With ωB97M-V/SMD//B3LYP-D4 with no outer waters, we obtain for aqueous-phase [Ru(C₂H₃O₂)(H₂O)₅]2+ (octahedral, doublet, ligand bound by 1 carboxyl O; ligand, in any protonation state: acetate) a HOMO energy of -10.106 eV, a LUMO energy (may be a diffuse state) of -1.476 eV, a continuum solvation energy of -962.3 kJ/mol and a dipole moment (about the center of mass) of 14.80 D.

Calculations on an O atom (neighbours Ga at 1.82 Å (which has 3 O), Ga at 1.85 Å (5 O), Ga at 2.06 Å (5 O); 3.77 Å from the defect) at interstitial H (charge 0; as a hydroxyl; nearest metals Ga at 2.4 Å, Ga at 2.6 Å, Ga at 2.6 Å, Ga at 3.2 Å and Ga at 3.2 Å) in amorphous Ga2O3 with HSE06 on r2SCAN geometries (remark: not checked against measurements; a learned potential made the glass; this form is never the stable one in HSE06) yield an isotropic ¹⁷O hyperfine coupling of -68.8 MHz, a principal ¹⁷O hyperfine value (smallest in size) of -58.6 MHz, a principal ¹⁷O hyperfine value (middle in size) of -59.0 MHz and a principal ¹⁷O hyperfine value (largest in size) of -88.9 MHz.

Calculations on SiBr(ads) on TiSi₂(021) (C49 structure, Si termination, a < c < b) with rev-vdW-DF2 (remark: this method missed its lab check) yield a formation energy (against SiH4(g), HBr(g) and H2(g)) of -1.60 eV.

With r2SCAN-D4/SMD//B3LYP-D4, we obtain for the silicon nitride wet-etch step in which water, aided by H₂SO₄, cleaves the Si-N bond of the model cluster Si(NH₂)₃-NH₂ in aqueous solution (3 additional explicit water molecules, 1 M preassociated etchant, associative pathway) (remark: this method missed its lab check; in ωB97M-V/SMD it lies below a neighboring minimum, so is no barrier from that side) a Gibbs energy of the second transition state relative to the separated reactants (H transfer, 25 °C) of -83.8 kJ/mol.

Calculations on OH* → H* + O* on O-precovered Ir(111) (5.8 O atoms/nm²) (lateral cell area: 1.03 nm²) with rev-vdW-DF2 (remark: not checked against measurements) yield a reaction energy (each species adsorbed separately) of 0.18 eV.

Calculations on CO adsorbed on bare Pt(111) (coverage 0.94 per nm², intact) with rev-vdW-DF2 (remark: the same calculation in r2SCAN+rVV10 missed its lab check) yield an adsorption energy (negative if bound) of -1.91 eV.

With PBEsol on HSE06 geometries, we obtain for a nearest-neighbor P_Si–V_O pair in α-quartz SiO₂ (charge 0, spin 1/2, about C1 symmetry, nucleus: O with 2 Si at 1.61 to 1.64 Å, 1.64 Å from the atom with the most spin, the higher in isotropic coupling's size of 2 such) an isotropic ¹⁷O hyperfine coupling a of -47.2 MHz, an axial ¹⁷O hyperfine coupling b (A∥ = a + 2b) of -12.3 MHz, a quadrupole coupling eQVzz/h of ¹⁷O of -4.35 MHz and a net spin on the atom (in its Voronoi cell) of 0.078 electrons.

With r2SCAN, we obtain for a Na_Zr center in ferroelectric orthorhombic ZrO₂ (remark: this charge state isn't settled) a distance from the Na atom to its nearest neighbour, O (charge +1) of 2.18 Å and a displacement of the Na atom from the lattice site (charge +1) of 0.31 Å.

Calculations on wurtzite Al₀.₇₅Sc₀.₂₅N co-doped with 2.08% C and 2.08% O on the anion sublattice (zero stress, one Al₃₆Sc₁₂CN₄₆O special quasirandom structure (SQS)) with LDA (remark: not checked against measurements) yield a lattice constant a of 3.212 Å and a lattice constant c of 4.911 Å.

With PBE0-D3(BJ), we obtain for the gas-phase reaction SnH3I → SnH2 + HI a magnitude of the transition state's imaginary frequency of 395 cm-1, a Sn-H distance in the transition state (breaking bond) of 1.883 Å, a Sn-I distance in the transition state (breaking bond) of 3.100 Å and a I-H distance in the transition state (forming bond) of 1.887 Å.

Calculations on the reaction Ru(tmm)(CO)3 → Ru(tmm)(CO)2* + CO* (Ru(tmm)(CO)3 = tricarbonyl(trimethylenemethane)ruthenium) at a full inhibitor layer of ethanol (bound by EtOH → C2H5O* + ½ H2; 5.7 per nm²) on clean Ru(0001) (slab cell with a surface area of 1.57 nm²) with r2SCAN+rVV10 (remark: not checked against measurements; the inhibitors move aside, over an unknown barrier; the top may be a constrained point on the way into the layer) yield a transition-state energy (relative to the separated reactants) of 1.64 eV and a shift of the transition-state energy by the inhibitor (inhibited less uninhibited surface, each at its best site) of 5.58 eV.

With HSE06 on r2SCAN geometries, we obtain for an O atom (bonded to 3 In at 2.06 to 2.09 Å) in amorphous InGaZnO4 (cooled at 3 K/ps) (defect-free, quenched sample 2) (remark: such values missed their lab check; a learned potential made the glass) a quadrupole coupling C_Q of ¹⁷O of 4.78 MHz.